Computed values

formula, case, functional, calculated smallest valence-to-conduction band gap at the same k-point [eV]
β-TeO3, (0001) in-plane biaxial strain of -1.2%, MN12-SX, 3.309